(2×1) Si(100) with one hydrogen atom chemisorbed on each atom of the surface dimers, etch step F2(g) → F (on the site's neighbour Si) + F (on the site's neighbour Si), with the surface's Si-Si and As-Si parted (the first reaction of F2 near the Si-Si back bond of (*Si)2(*SiH)SiH; doped with As; As in place of a subsurface Si, two bonds from the site), 1.18 nm² cell; r²SCAN+rVV10 (remark: a state is metallic, and so sensitive to the k-mesh; for very heavy doping, and the dopant's effect is uncertain by about 0.1 eV); zero-point term in the energy of reaction, referenced to the separated reactants 0.04 eV
non-crystalline Si3N4 with areal densities of 4.3 fluorine atoms/nm² and 4.3 NH groups/nm², etch step (*N)2SiF2 + F2(g) → (*N)SiF3 + *NF (F2 breaking the Si-N back bond; once the site has reacted with 1 HF), at the Si that starts bonded to F at 1.58, F at 1.58, N at 1.72 and N at 1.74 Å, whose 1.74 Å bond breaks, 1.16 nm² cell; r²SCAN+rVV10 (remark: its edge-sharing tetrahedra may be unusually reactive; one patch of a glass that a learned potential made; one site of one small amorphous model; the surface is metastable, as it has a lower form); zero-point term in the energy of reaction, referenced to the separated reactants 0.05 eV